DFT results

With rev-vdW-DF2, we obtain for the reaction ScCp2Cl* + SiH3* → ScCp2* + SiH3Cl* on Sc/Si-terminated ScSi(010) (axes c < a < b) a dTS(Sc-Cl), breaking bond of 3.75 Å, a dTS(Cl-Si), forming bond of 2.20 Å, a magnitude of the imaginary vibrational wavenumber at the saddle point, slab kept rigid of 29 cm⁻¹, a transition-state net Bader charge of the adsorbate of -1.40 e and a zero-point energy contribution to the forward activation barrier of -0.04 eV. Calculations on a carbon-on-boron substitution next to a nitrogen-on-boron antisite defect in h-BN (P63/mmc) (at the measured lattice, charge -1) with r²SCAN yield a net Bader charge of one nitrogen atom located 2.5 Å from the centre of the defect of -1.58 e, a net Bader charge of one nitrogen atom located 2.8 Å from the centre of the defect of -1.88 e, a B Bader charge averaged over 2 atoms located 3.2 Å from the center of the defect of 2.20 e, a B Bader charge averaged over 2 atoms located 3.4 Å from the center of the defect of 2.21 e, a net Bader charge of one nitrogen atom located 3.5 Å from the centre of the defect of -2.21 e and a net Bader charge of one boron atom located 3.7 Å from the centre of the defect of 2.21 e.